r²SCAN molecular dynamics gives the recoil ejection of N from the surface of pristine TiN(100) after an uptake of 8.4 O atoms nm⁻² (kick along the outward normal to the N atom, which has 3 N-Ti bonds to the surface and lies 2.26 Å below the highest atom, 0.71 nm² cell at 0 K, one trajectory after a recoil of 10.14 eV) a rise of the N (at 93.38 fs) of 3.52 Å, a rise of the N (at 118.64 fs) of 4.03 Å, a rise of the N (at 138.29 fs) of 4.54 Å and a rise of the N (at 157.94 fs) of 5.08 Å.
r²SCAN molecular dynamics predicts that the recoil ejection of N from the surface of bare β-Mo2N(001) (kick along the outward normal to the N atom, which has 5 N-Mo bonds to the surface and is outermost, 1.44 nm² cell at 0 K, one trajectory after a recoil of 8.748 eV) has a rise of the N (at 5 fs) of 0.54 Å, a rise of the N (at 10.57 fs) of 1.07 Å, a rise of the N (at 16.21 fs) of 1.51 Å, a rise of the N (at 25.56 fs) of 2.03 Å, a rise of the N (at 39.62 fs) of 2.55 Å and a rise of the N (at 56.46 fs) of 3.01 Å.